With PET-OMat-S (machine-learned potential), we obtain for iron digermanide (Fmmm, no. 69) a max. Γ phonon freq. (computed cell) of 286.8 1/cm.
With PET-OMat-S+D3(BJ) (machine-learned potential), we obtain for titanium trisulfide (P21/m, no. 11) a max. Γ phonon freq. (computed cell) of 543.6 1/cm.
Calculations on nickel gallium sulfide (C2/m, no. 12) (uniaxial strain ε = -4.5% along [010]) with r²SCAN+rVV10 yield a max. Γ phonon freq. (computed cell) of 457.9 1/cm, a largest atomic spin magnetic moment of 1.391 μ_B, a strain energy of 16.39 meV/atom and a tension-positive uniaxial stress of -6.151 GPa.
Calculations on FrCs3CuBr3 (Amm2, no. 38) with r²SCAN yield a max. Γ phonon freq. (computed cell) of 78.10 1/cm and an excess enthalpy over a mechanical mixture of Cmmm Fr4CuBr3 and Cmmm Cs4CuBr3 of -0.075 meV/atom.
With MACE-MPA-0 (machine-learned potential), we obtain for BaSrSeSO8 (P3m1, no. 156) a max. Γ phonon freq. (computed cell) of 1068 1/cm.
Calculations on AuCrO2 (Cmcm, no. 63) with HSE yield a max. Γ phonon freq. (computed cell) of 704.4 1/cm and a largest atomic spin magnetic moment of 2.624 μ_B.
With r²SCAN+D4, we obtain for SrCaSF2 (I4mm) (1 + 1 superlattice) a max. Γ phonon freq. (computed cell) of 363.7 1/cm.
Calculations on ZrPtS4 (C2/m) with rVV10 yield a max. Γ phonon freq. (computed cell) of 329.2 1/cm.
With r²SCAN, we obtain for AgBiO3 (C2/m) a max. Γ phonon freq. (computed cell) of 535.3 1/cm.
With r²SCAN+rVV10, we obtain for iron tetrafluoride (Cmmm, no. 65) (uniaxial strain ε = -0.75% along [100]) (remark: not the ground state) a max. Γ phonon freq. (computed cell) of 794.9 1/cm, a largest atomic spin magnetic moment of 3.190 μ_B, a strain energy of 0.099 meV/atom and a tension-positive uniaxial stress of -0.074 GPa.
Calculations on K2InGaH4 (Amm2, no. 38) with HSE yield a max. Γ phonon freq. (computed cell) of 1602 1/cm and an excess enthalpy over a mechanical mixture of Cmcm KGaH2 and Cmcm KInH2 of 4.335 meV/atom.
With r²SCAN, we obtain for Cs2ThIBr5 (Cm, no. 8) a max. Γ phonon freq. (computed cell) of 183.0 1/cm and an excess enthalpy over a mechanical mixture of P-3m1 Cs2ThI6 and P-3m1 Cs2ThBr6 of 4.200 meV/atom.
With HSE, we obtain for Y5ScWO12 (P1) a max. Γ phonon freq. (computed cell) of 829.0 1/cm and an excess enthalpy over a mechanical mixture of R-3 Sc6WO12 and R-3 Y6WO12 of 4.555 meV/atom.
Calculations on CsKCd2As2 (C2/m, no. 12) with r²SCAN yield a max. Γ phonon freq. (computed cell) of 201.0 1/cm.
Calculations on lithium gallium selenide (I-42d, no. 122) with HSE yield a max. Γ phonon freq. (computed cell) of 337.7 1/cm.
With HSE, we obtain for AlInGa4PAs5 (Pmm2) a max. Γ phonon freq. (computed cell) of 365.4 1/cm and an excess enthalpy over a mechanical mixture of Pmm2 In2Ga4PAs5 and Pmm2 Al2Ga4PAs5 of 5.592 meV/atom.
Calculations on FrAu3SeS (Cm, no. 8) with GGA-PBEsol yield a max. Γ phonon freq. (computed cell) of 335.7 1/cm and an excess enthalpy over a mechanical mixture of P-3m1 FrAu3Se2 and P-3m1 FrAu3S2 of 2.64 meV/atom.
Calculations on SrCaGaSbO6 (I-4, no. 82) with MACE-MPA-0 (machine-learned potential) yield a max. Γ phonon freq. (computed cell) of 730.2 1/cm.
With rVV10, we obtain for In4Se5S (Cm, no. 8) a max. Γ phonon freq. (computed cell) of 261.7 1/cm and an excess enthalpy over a mechanical mixture of Cm In2S3 and Cm In2Se3 of 4.980 meV/atom.
With r²SCAN, we obtain for MoWSe6 (C2/m, no. 12) a max. Γ phonon freq. (computed cell) of 269.2 1/cm and an excess enthalpy over a mechanical mixture of Im-3 WSe3 and Im-3 MoSe3 of 0.996 meV/atom.
With PET-MAD-S 1.6 (machine-learned potential), we obtain for AgPbBr2Cl (Pm, no. 6) a max. Γ phonon freq. (computed cell) of 174.6 1/cm and an excess enthalpy over a mechanical mixture of Pm AgPbBr3 and Pm AgPbCl3 of 4.792 meV/atom.
With r²SCAN, we obtain for La3YO6 (Cm, no. 8) a max. Γ phonon freq. (computed cell) of 546.5 1/cm and an excess enthalpy over a mechanical mixture of P-3m1 La2O3 and P-3m1 Y2O3 of 19.90 meV/atom.
Calculations on HfZrTiSe5S (Cm, no. 8) with rVV10 yield a max. Γ phonon freq. (computed cell) of 296.0 1/cm.
With HSE, we obtain for BaSrCdB2O6 (Cm, no. 8) a max. Γ phonon freq. (computed cell) of 1274 1/cm and an excess enthalpy over a mechanical mixture of C2/m Ba2CdB2O6 and C2/m Sr2CdB2O6 of 8.217 meV/atom.
With PET-OMat-S (machine-learned potential), we obtain for Al2In2PAs3 (C2/m, no. 12) a max. Γ phonon freq. (computed cell) of 240.9 1/cm and an excess enthalpy over a mechanical mixture of C2/m In4PAs3 and C2/m Al4PAs3 of 23.99 meV/atom.
With HSE06+D3, we obtain for AlGaSnI6 (R3, no. 146) a max. Γ phonon freq. (computed cell) of 373.5 1/cm and an excess enthalpy over a mechanical mixture of R3 Ga2SnI6 and R3 Al2SnI6 of -12.85 meV/atom.
Calculations on Cd2ZnSeS2 (Cmc21, no. 36) with PET-MAD-S 1.6 (machine-learned potential) yield a max. Γ phonon freq. (computed cell) of 307.8 1/cm.
Calculations on TiMo2 (Fd-3m, no. 227) with HSE yield a max. Γ phonon freq. (computed cell) of 369.1 1/cm, a Poisson's ratio (Voigt–Reuss–Hill average) of 0.336, a longitudinal wave velocity of the polycrystalline aggregate of 6.374 km/s, a polycrystalline shear wave velocity of 3.170 km/s and a Debye temperature from elastic constants of 415.7 K.
With GGA-PBEsol, we obtain for barium platinate (C2/m, no. 12) a max. Γ phonon freq. (computed cell) of 605.2 1/cm.
With PET-OMat-S (machine-learned potential), we obtain for FeIr5 (Cmmm) (+1.2% uniaxial strain along [100]) a max. Γ phonon freq. (computed cell) of 208.0 1/cm, a strain energy of 2.052 meV/atom and a tension-positive uniaxial stress of 3.874 GPa.
With r²SCAN, we obtain for NaHF2 (R-3m) a max. Γ phonon freq. (computed cell) of 1437 1/cm.
With GGA-PBEsol, we obtain for CdHg3Se4 (Cm, no. 8) a max. Γ phonon freq. (computed cell) of 178.7 1/cm and an excess enthalpy over a mechanical mixture of P63mc CdSe and P63mc HgSe of 2.626 meV/atom.